DFT-PBEsol gives C2 S1 Sc4 Se1 [P$\bar{6}$m2, hexagonal] a c$_{33}$ of 264.1 GPa, a c$_{44}$ of 96.51 GPa, a ν (Hill average) of 0.213, a longitudinal sound velocity v$_{l}$ (polycrystalline) of 7.703 km s⁻¹, a polycrystalline transverse sound velocity of 4.654 km s⁻¹ and a Θ$_{D}$ (elastic) of 616.2 K. DFT-PBEsol predicts that Mo2Ru3Ni [P3m1] has a c$_{33}$ of 524.8 GPa, a c$_{44}$ of 125.3 GPa, a ν (Hill average) of 0.317, a longitudinal sound velocity v$_{l}$ (polycrystalline) of 6.354 km s⁻¹, a polycrystalline transverse sound velocity of 3.291 km s⁻¹ and a Θ$_{D}$ (elastic) of 459.6 K. DFT-PBEsol gives Ca2 Cu3 Ge1 [P6$_{3}$/mmc, hexagonal] a c$_{33}$ of 154.1 GPa, a c$_{44}$ of 38.08 GPa, a ν (Hill average) of 0.261, a longitudinal sound velocity v$_{l}$ (polycrystalline) of 4.927 km s⁻¹, a polycrystalline transverse sound velocity of 2.804 km s⁻¹ and a Θ$_{D}$ (elastic) of 361.1 K. DFT-PBEsol predicts that Ge1 O8 Si1 Sn1 Zr1 [I$\bar{4}$m2, tetragonal] has a c$_{33}$ of 444.6 GPa, a c$_{44}$ of 85.07 GPa, a maximum phonon frequency at Γ (simulation cell) of 951.5 cm⁻¹, an enthalpy of mixing ΔH$_{mix}$ from the I$\bar{4}$m2 end members Sn$_{2}$SiGeO$_{8}$ and Zr$_{2}$SiGeO$_{8}$ of -4.035 meV atom⁻¹, a ν (Hill average) of 0.308 and a longitudinal sound velocity v$_{l}$ (polycrystalline) of 7.613 km s⁻¹.